Simulation summary

compound  space group  method  result
Co3DyP2  Pmmn  DFT-r2SCAN  average volume per atom 12.9 Å³/atom
Ti2Au8Zn  C2/m  DFT-r2SCAN  real part of the dielectric constant at a wavelength of 633 nm 4.4; imaginary part of the dielectric function at 633 nm 21
V5Rb3O14  P31m  DFT-r2SCAN  energy separation between the two highest valence bands 0.01 eV
Ag2GeAsSe4  P1  DFT-r2SCAN  ε2^inter(0.5 eV) 27; ε2^inter(0.75 eV) 14; ε2^inter(1 eV) 9.0; ε2^inter(1.25 eV) 6.0; ε2^inter(1.5 eV) 4.7; ε2^inter(2 eV) 12
Ca7Pt2Au2  Imm2  DFT-r2SCAN  spectral width of the hyperbolic regime 0.00 eV; ⟨ε2^inter⟩ (800–2500 nm) 32
Ga2RuCo  P4/mmm  DFT-r2SCAN  σ_abs/V for a small spherical nanoparticle in water at λ = 400–700 nm 18 μm²/μm³; σ_abs/V for a small spherical nanoparticle in water at λ = 700–1350 nm 6.8 μm²/μm³
InNb5  P4/mmm  DFT-r2SCAN  minimum Nb–Nb interatomic distance 2.82 Å; Nb–In nearest-neighbor distance 2.96 Å
AuNi3Y2Ge4  P-4m2  DFT-r2SCAN  per-atom electron population of the occupied Y(4d) states 2.2; band center ε_4d − EF of occupied Y states -2.82 eV; per-atom electron population of the occupied Ni(3d) states 8.9; band center ε_3d − EF of occupied Ni states -2.17 eV; per-atom electron population of the occupied Au(5d) states 9.5; band center ε_5d − EF of occupied Au states -5.64 eV
Sn3Ca4Sr3N2  Cmmm  DFT-r2SCAN  L* 69; CIELAB a* -4; b* value 1; C* 4
AlLi2B5O10  P21/c  DFT-r2SCAN  per-atom electron population of the occupied Al(3p) states 0.7; aluminum 3p band centre (filled states only, valence band top at zero) -3.90 eV; per-atom electron population of the occupied B(2p) states 1.1; boron 2p band centre (filled states only, valence band top at zero) -4.63 eV; per-atom electron population of the occupied O(2p) states 5.0; oxygen 2p band centre (filled states only, valence band top at zero) -2.80 eV
YFeCo  Imma  DFT-r2SCAN  L* 80; CIELAB a* 1; b* value 2; C* 2
Rb5Te2I2  Cmce  r2SCAN+rVV10  Bader volume averaged over Rb sites 30.6 Å3; Bader volume averaged over Te sites 58.7 Å3; Bader volume averaged over I sites 63.1 Å3